Simulation summary

Q: What does hybrid DFT (HSE06) give for Ge_As in tetragonal ordered AlP₀.₇₅As₀.₂₅ (space group #121) (-0.5% biaxial strain in the (001) plane, 1/4 doping) (remark: doubtful)?
A: The total spin moment per cell is 1 μ_B.

Task: estimate the DFT (PBEsol) result for Sb_Se (site 1 of 2) in rhombohedral ordered CdS₀.₆Se₀.₄ (space group #160) (dopant: Sb, 16.7%) (remark: doubtful: the moment doesn't fit the electron count, so bands are partly filled on this k-mesh).
Answer: total spin moment per cell 0.687 μ_B and largest on-site spin moment 0.148 μ_B

Q: What does hybrid DFT (HSE06) give for Sb_Se in t-selenium (substituted fraction x = 1/27) (remark: doubtful)?
A: The total spin moment per cell is 0.000 μ_B and the largest on-site spin moment is 0.000 μ_B.

Q: What does DFT (r2SCAN) give for Va_As[0] (site 4 of 5) in monoclinic ordered In₀.₄Al₀.₆As (space group #8) (supercell of 30 atoms) (remark: doubtful)?
A: The total spin moment per cell is 0.111 μ_B and the largest on-site spin moment is 0.017 μ_B.